Simulation summary

| formula | symmetry | theory | ΔEf [eV/atom] |
|---|---|---|---|
| W2Pt4Ni3 | C2/m | PET-OMat-S (machine-learned potential) | -0.3 |